Calculated properties

formula; symmetry; system; functional; remark; result
ordered PbS0.5Se0.5; -; freestanding sheet, +1% biaxial strain in its plane; revPBE; -; "strain energy per atom 1.856 meV/atom; average in-plane stress (tensile positive) 0.625 N/m"
CoNiSi4; P4/mmm; -0.75% uniaxial strain along [100]; GFN1-xTB (tight binding); -; "strain energy per atom 0.294 meV/atom; uniaxial normal stress (compression negative) -0.831 GPa"
hexagonal La2O3; P-3m1; +2.25% biaxial strain in the (0001) plane; PET-OMAD-S (machine-learned potential); doubtful: it relaxed to a cell whose proportions differ from the given one's by over 8%; "strain energy per atom 14.55 meV/atom; mean in-plane stress σ_∥ (positive = tensile) 5.616 GPa"
CdHgSTe; P3m1; +1% uniaxial strain along [0001], other dimensions held; PBE; -; "strain energy per atom 0.613 meV/atom; uniaxial normal stress (compression negative) 0.733 GPa"
wurtzite aluminium antimonide; P6_3mc; -2.25% biaxial strain in the (10-10) plane, other dimensions held; PET-MAD-S 1.6+D3(BJ) (machine-learned potential); -; "strain energy per atom 12.14 meV/atom; mean in-plane stress σ_∥ (positive = tensile) -3.126 GPa"
BaNiSe2; R-3m; +1% biaxial strain in the (0001) plane; SevenNet-l3i5 (machine-learned potential); -; "strain energy per atom 1.074 meV/atom; mean in-plane stress σ_∥ (positive = tensile) 0.700 GPa"
GeBi2STe3; -; sheet, +1.5% uniaxial strain in its plane, at right angles to a shortest lattice vector; MACE-MPA-0 (machine-learned potential); -; "strain energy per atom 0.971 meV/atom; 2D uniaxial stress σ (positive in tension) 0.910 N/m"
ordered Hg0.5Zn0.5Te; R3m; +1.2% biaxial strain in the (0001) plane; PBE; -; "strain energy per atom 2.096 meV/atom; mean in-plane stress σ_∥ (positive = tensile) 0.824 GPa"
epsilon-iron monosilicide; -; -2% uniaxial strain along [001]; SevenNet-0 (machine-learned potential); -; "strain energy per atom 2.010 meV/atom; uniaxial normal stress (compression negative) -3.012 GPa"
InAlMgO4; R3m; +1.5% shear strain between [11-20] and [0001]; MACE-MPA-0 (machine-learned potential); -; "strain energy per atom 0.592 meV/atom; shear component of the stress tensor 1.092 GPa"
Ti9Nb; P-6m2; +1.5% uniaxial strain along [0001]; GFN1-xTB (tight binding); -; "strain energy per atom 2.591 meV/atom; uniaxial normal stress (compression negative) 2.681 GPa"
strontium titanium oxide (SrTiO3); Amm2; -1.5% uniaxial strain along [001]; r²SCAN; doubtful; "strain energy per atom 2.669 meV/atom; uniaxial normal stress (compression negative) -4.543 GPa"
MgZnW2O8; P2; -1% uniaxial strain along [001]; PET-OMAD-S (machine-learned potential); -; "strain energy per atom 0.674 meV/atom; uniaxial normal stress (compression negative) -1.994 GPa"
ordered Si0.25Ge0.75; P3m1; +1.5% biaxial strain in the (0001) plane; Tersoff (force field); -; "strain energy per atom 5.764 meV/atom; mean in-plane stress σ_∥ (positive = tensile) 2.743 GPa"
sellaite (magnesium difluoride); -; -1.6% biaxial strain in the (001) plane; CHGNet 0.3.0 (machine-learned potential); -; "strain energy per atom 2.862 meV/atom; mean in-plane stress σ_∥ (positive = tensile) -2.667 GPa"
Si3C2Ge; I-4m2; -3% biaxial strain in the (001) plane; PET-OMAD-S (machine-learned potential); -; "strain energy per atom 16.19 meV/atom; mean in-plane stress σ_∥ (positive = tensile) -6.498 GPa"